| compound | symmetry | theory | calculated band gap [eV] |
|---|---|---|---|
| NaZnP | Pnma | HSE06 | 2.04 |